- diamond cubic Si (space group Fd-3m), As on Si's site next to S on Si's site, charge 0, Cs but nearly C3v symmetry: r2SCAN average S–Si bond length (3 bonds of the defect S, 64-site supercell, single k-point) 2.292 Å, net μ<sub>spin</sub> 1 Bohr magnetons